Computed values

MnTl12 in Im-3
functional: PBEsol
remark: without LO-TO splitting
highest Γ-point phonon frequency: 84 cm-1

NiAg3In2 in P2/m
functional: HSE06
V/N: 17.8 Å³/atom

tetragonal Mo₄Cr in I4/m
functional: OFR2
calculated band gap Eg: 0.00 eV

PtIr in Pmmn
functional: vdW-DF-cx
DOS near EF (about ±0.2 eV): 1.142 states/eV per atom
average Fermi velocity: 3.997 10⁵ m/s

rhombohedral Na₂SrPbBr₆ in R3
functional: SCAN
calculated band gap Eg: 4.21 eV

tetragonal CdSnBi₂ in I-42d
functional: PBEsol
elastic constant C33: 47.25 GPa
elastic constant C44: 16.48 GPa
Voigt-Reuss-Hill Poisson ratio ν_VRH: 0.352
longitudinal sound velocity vl (polycrystalline): 2.713 km s⁻¹
vt (polycrystal): 1.298 km s⁻¹
Debye characteristic temperature from elastic data: 129.8 K

rhombohedral Ca₂AuAs in R3m
functional: PBEsol
B0: 40 GPa

hexagonal InGaScP₃ in P6₃mc
functional: r²SCAN
remark: doubtful
static εr: 12.5